one H atom on free-standing monolayer h-BN with a single B vacancy, where it lands | rev-vdW-DF2 on r²SCAN+rVV10 geometries | largest absolute site moment pointing against the main moment, in its PAW sphere: 0.52 μ_B | max. local moment magnitude (PAW sphere): 0.52 μ_B
single F atom on suspended graphene containing a hexavacancy (one C6 ring removed), where it lands | r²SCAN+rVV10 | largest absolute site moment pointing against the main moment, in its PAW sphere: 0.58 μ_B | max. local moment magnitude (PAW sphere): 0.59 μ_B